First-principles data

| formula | space group | case | method | remark | result |
|---|---|---|---|---|---|
| alpha-quartz silicon(IV) oxide | - | F-vacancy pair (F_O–Va_O), M_tot = 0 μ_B at q = +1, M_tot = 1 μ_B at q = 0 | DFT (r2SCAN) | such energies were too low in their lab check | E_em^vert (e⁻ capture, initial q = +1) 0.16 eV; vertical optical ionization energy, electron to the conduction band, initial charge state 0 4.55 eV; vertical emission energy for radiative capture of a hole by the defect in charge state 0 2.06 eV; vertical optical transition energy for hole ionization at q = +1 6.45 eV |
| monoclinic HfO2 | P21/c | Sc on Hf's site next to interstitial Cu, net spin 1 μB at charge -1 and 0 μB at charge -2 | DD-r2SCAN | one charge is never the lowest (negative U); such values missed their lab check | E_em^vert (e⁻ capture, initial q = -1) 0.18 eV; vertical optical ionization energy, electron to the conduction band, initial charge state -2 2.17 eV |
| m-zirconium(IV) oxide | - | Zn atom occupying a Zr lattice site, M_tot = 2 μ_B at q = +2, M_tot = 1 μ_B at q = +1 | hybrid DFT (HSE06) | the same atoms are lower as another defect; one charge is never the lowest (negative U); such energies were too low in their lab check | E_em^vert (e⁻ capture, initial q = +2) 3.26 eV |
| β-gallium sesquioxide | C2/m, No. 12 | Co atom occupying a Ga lattice site, at the Ga site with 6 O neighbors (average distance 2.00 Å), spin moment 2 μB in the 0 charge state and 3 μB in the -1 charge state, with the 0 charge state in a metastable structure | DD-r2SCAN | a lower electronic state was found; such values missed their lab check | E_em^vert (e⁻ capture, initial q = 0) 1.77 eV; vertical optical ionization energy, electron to the conduction band, initial charge state -1 4.17 eV |
| hexagonal lanthanum sesquioxide | - | Sr atom occupying a La lattice site, M_tot = 2 μ_B at q = +1, M_tot = 1 μ_B at q = 0 | hybrid DFT (HSE06) | the same atoms are lower as another defect; such energies were too low in their lab check | E_em^vert (e⁻ capture, initial q = +1) 3.75 eV |
| rutile titanium(IV) oxide | - | Au atom occupying a Ti lattice site, M_tot = 0 μ_B at q = -1, M_tot = 1 μ_B at q = -2 | hybrid DFT (HSE06) | depends on the cell's size; the host also self-traps holes; a lower state was found; such energies were too low in their lab check | vertical emission energy for radiative capture of a hole by the defect in charge state -2 1.21 eV; vertical optical transition energy for hole ionization at q = -1 3.31 eV |
| cubic Y2O3 | Ia-3 | N on O's site, net spin 1 μB at charge 0 and 0 μB at charge -1 | DD-r2SCAN | such values missed their lab check | E_em^vert (e⁻ capture, initial q = 0) 2.39 eV; vertical optical ionization energy, electron to the conduction band, initial charge state -1 4.64 eV |
| 4H-carborundum | - | C-vacancy pair (C_Si–Va_Si), hexagonal and quasi-cubic Si sites, net spin 2 μB at charge 0 and 3 μB at charge -1, metastable configuration at charge 0 | hybrid DFT (HSE06) | may be a broken-symmetry spin state; the spin is unsure; such energies were too low in their lab check | E_em^vert (e⁻ capture, initial q = 0) 1.60 eV; vertical optical ionization energy, electron to the conduction band, initial charge state -1 2.07 eV; vertical emission energy for radiative capture of a hole by the defect in charge state -1 1.07 eV; vertical optical transition energy for hole ionization at q = 0 1.54 eV |
| aluminium arsenide | - | H interstitial, M_tot = 1 μ_B at q = 0, M_tot = 0 μ_B at q = -1 | hybrid DFT (HSE06) | one charge is never the lowest (negative U); such energies were too low in their lab check | E_em^vert (e⁻ capture, initial q = 0) 0.70 eV; vertical optical transition energy for hole ionization at q = 0 1.38 eV |
| carbon | Fd3̄m, No. 227 | Mg–vacancy pair (Mg_C–Va_C), M_tot = 2 μ_B at q = -2, M_tot = 1 μ_B at q = -3 | hybrid DFT (HSE06) | an unsure charge correction; such energies were too low in their lab check | E_em^vert (e⁻ capture, initial q = -2) 0.99 eV; vertical optical ionization energy, electron to the conduction band, initial charge state -3 1.08 eV; vertical emission energy for radiative capture of a hole by the defect in charge state -3 4.21 eV; vertical optical transition energy for hole ionization at q = -2 4.30 eV |
| aluminium nitride | - | As atom occupying an Al lattice site, M_tot = 1 μ_B at q = -1, M_tot = 0 μ_B at q = -2 | HISS | one charge is never the lowest (negative U); such values missed their lab check | E_em^vert (e⁻ capture, initial q = -1) 0.58 eV; vertical optical ionization energy, electron to the conduction band, initial charge state -2 2.65 eV; vertical emission energy for radiative capture of a hole by the defect in charge state -2 3.97 eV; vertical optical transition energy for hole ionization at q = -1 6.04 eV |
| bixbyite diindium trioxide | - | Sn-vacancy pair (Sn_In–Va_In), first In site 6-coordinate by O, mean 2.18 Å, second In site 6-coordinate by O, mean 2.19 Å, spin-only moments 1 μB (charge +1) and 0 μB (charge 0) | HISS | one charge is never the lowest (negative U); the host also self-traps holes; such values missed their lab check | vertical emission energy for radiative capture of a hole by the defect in charge state 0 0.78 eV |
| gallium monoarsenide | - | Sn atom occupying an As lattice site, M_tot = 1 μ_B at q = 0, M_tot = 0 μ_B at q = -1 | DD-r2SCAN | such values missed their lab check | E_em^vert (e⁻ capture, initial q = 0) 0.95 eV; vertical optical transition energy for hole ionization at q = 0 0.39 eV |
| elemental silicon | - | Zn-Co pair (Zn_Si–Coᵢ), M_tot = 1 μ_B at q = 0, M_tot = 2 μ_B at q = -1 | DD-r2SCAN | the spin is unsure; such values missed their lab check | E_em^vert (e⁻ capture, initial q = 0) 0.67 eV; vertical optical ionization energy, electron to the conduction band, initial charge state -1 0.87 eV; vertical emission energy for radiative capture of a hole by the defect in charge state -1 0.28 eV; vertical optical transition energy for hole ionization at q = 0 0.48 eV |
| β-trisilicon tetranitride | P6₃/m, No. 176 | P-vacancy pair (P_Si–Va_N), N site with 3 Si ligands, mean bond length 1.74 Å, net spin moment 1 μB when the charge is +1 and 0 μB when it is 0 | HISS | one charge is never the lowest (negative U); such values missed their lab check | E_em^vert (e⁻ capture, initial q = +1) 3.53 eV; vertical optical ionization energy, electron to the conduction band, initial charge state 0 5.59 eV; vertical emission energy for radiative capture of a hole by the defect in charge state 0 1.03 eV; vertical optical transition energy for hole ionization at q = +1 3.09 eV |
| zinc-blende ZnS | F4̄3m, No. 216 | vacant S site, M_tot = 0 μ_B at q = +2, M_tot = 1 μ_B at q = +1 | DD-r2SCAN | one charge is never the lowest (negative U); such values missed their lab check | E_em^vert (e⁻ capture, initial q = +2) 0.69 eV; vertical optical ionization energy, electron to the conduction band, initial charge state +1 2.74 eV; vertical emission energy for radiative capture of a hole by the defect in charge state +1 1.20 eV; vertical optical transition energy for hole ionization at q = +2 3.24 eV |